Crystal & Space group & System & Method & D(E) averaged from about 0.2 eV below to about 0.2 eV above E_F [states/eV per atom] \\
\hline
Nb3TiN4 & P-6m2 & using the Nb3VN4 cell parameters & PBEsol & 0.338 \\
Ba2NbTaO6 & P4/mmm & - & LAK & 0.251 \\